Compound & System & Method & Remark & Result \\
\hline
C_Si defect near the polar-face SiO₂/4H-SiC interface & 3.2 Å into the 4H-SiC from interface 1, the Si face, (0001), of 4H-SiC against SiO2, at a site bonded to 4 C & HSE06 & one site in one model & M_tot (spin) for charge state -1 1 μB; shortest bond length of the C atom, to C, charge state -1 1.572 Å; atomic charge of C in the intrinsic atomic orbital basis, charge state -1 -0.74 e; Hirshfeld spin on the main spin-bearing atom, C, q = -1 0.49 μB \\
near-interface Hf interstitial in the m-HfO₂(001)/a-SiO₂ stack & 1.1 Å into the amorphous SiO2 from interface 2, bonded to 5 O at charge +4, bonded to 6 O at charge -2 & HSE06 & one site in one model; the defect moves or rebonds away from this site & M_tot (spin) for charge state +1 1 μB; shortest bond distance from the Hf atom, to a neighbouring O, charge state +1 1.921 Å; atomic charge of Hf in the intrinsic atomic orbital basis, charge state +1 1.62 e; Hirshfeld spin on the main spin-bearing atom, Si, q = +1 0.66 μB \\
O vacancy near the SiO₂/Si(001) interface (model 2) & 0.2 Å into the amorphous SiO2 from interface 1, at a site bonded to 2 Si & HSE06 & one site in one model & M_tot (spin) for charge state +2 0.00 μB; shortest Si-Si distance across the vacancy in charge state +2 4.95 Å \\
an O vacancy with added N near the interface of amorphous HfO2 on amorphous InGa3Zn2O8 & 1.0 Å into the amorphous HfO2 from interface 1 & HSE06 & one site in one model & M_tot (spin) for charge state 0 1 μB; shortest bond distance from the N atom, to a neighbouring Hf, charge state 0 2.091 Å; atomic charge of N in the intrinsic atomic orbital basis, charge state 0 -0.68 e; Hirshfeld spin on the main spin-bearing atom, N, q = 0 0.74 μB \\
O-vacancy defect near the interface of an amorphous Al₂O₃ film on amorphous InGaZnO₄ & 6.4 Å into the amorphous InGaZnO4 from interface 1, at a site bonded to 2 In + 2 Zn & HSE06 & one site in one model & M_tot (spin) for charge state 0 0.00 μB; d_min(Zn-In) across the vacancy, q = 0 2.97 Å \\
N on Se's site beside a vacancy of Se across the layer in free-standing monolayer 2H-MoSe2 & - & HSE06 & such sites, shapes and spins missed their lab check & net magnetic moment from spin at q = -1 2 μB; nearest-neighbor N–Mo distance in charge state -1 1.94 Å; Bader partial charge on the N atom, cell charge -1 -1.33 e \\
interstitial-type H defect near the boundary of non-crystalline Al₂O₃ on non-crystalline InGa₃Zn₂O₈ & 3.0 Å into the amorphous InGa3Zn2O8 from interface 2, bonded to 1 O at charge +1, bonded to 1 Ga + 1 In at charge -1 & HSE06 & one site in one model; its depth differs with its charge & M_tot (spin) for charge state +1 0.00 μB; shortest bond distance from the H atom, to a neighbouring O, charge state +1 0.988 Å; atomic charge of H in the intrinsic atomic orbital basis, charge state +1 0.36 e \\
vacant O site with 2 N occupying 2 adjacent O sites, near the amorphous Al₂O₃/amorphous In₃GaZn₂O₈ interface & 0.4 Å into the amorphous Al2O3 from interface 1 & HSE06 & one site in one model & M_tot (spin) for charge state +1 1 μB; Hirshfeld spin on the main spin-bearing atom, N, q = +1 0.81 μB \\
H_i near the SiO₂/Si₀.₇₅Ge₀.₂₅(001) interface, Si₀.₇₅Ge₀.₂₅ coherently strained to Si & 2.0 Å into the amorphous SiO2 from interface 2, bonded to 1 O at charge +1, bonded to 1 H at charge -1 & HSE06 & one site in one model; the defect moves or rebonds away from this site & M_tot (spin) for charge state 0 1 μB; shortest bond length of the H atom, to H, charge state 0 0.742 Å; atomic charge of H in the intrinsic atomic orbital basis, charge state 0 0.03 e; Hirshfeld spin on the main spin-bearing atom, Si, q = 0 0.53 μB \\
oxygen-vacancy–nitrogen complex near the interface of an amorphous HfO₂ film on amorphous InGaZn₄O₇ & 0.9 Å into the amorphous InGaZn4O7 from interface 2 & HSE06 & one site in one model & M_tot (spin) for charge state +1 0.00 μB; shortest bond distance from the N atom, to a neighbouring O, charge state +1 1.471 Å; atomic charge of N in the intrinsic atomic orbital basis, charge state +1 -0.89 e \\
O-vacancy defect near the interface of an amorphous SiO₂ film on amorphous InGaZnO₄ & 3.2 Å into the amorphous SiO2 from interface 1, at a site bonded to 2 Si & HSE06 & one site in one model & M_tot (spin) for charge state +2 0.00 μB; shortest Si-Si distance across the vacancy in charge state +2 5.44 Å \\
Si_Se point defect in suspended monolayer InSe & - & HSE06 & such sites, shapes and spins missed their lab check & net magnetic moment from spin at q = 0 0.0 μB; nearest-neighbor Si–In distance in charge state 0 2.48 Å; Bader partial charge on the Si atom, cell charge 0 -0.44 e; net magnetic moment from spin at q = -1 1 μB; nearest-neighbor Si–In distance in charge state -1 2.55 Å; Bader partial charge on the Si atom, cell charge -1 -0.33 e \\